Simulation summary

r²SCAN run on Al2Cu [I4/mcm, No. 140], unsupported (101) film with a thickness of 1.12 nm, made, 18 atomic planes, both surfaces ending in Al 0.34 Å above the adjacent Cu plane as cut, ordered F overlayer adsorbed on the upper surface at a coverage of 4.3 atoms nm⁻² finished: height of F above the film's highest atom = 1.44 Å, shortest distance from adsorbed F to Al = 1.68 Å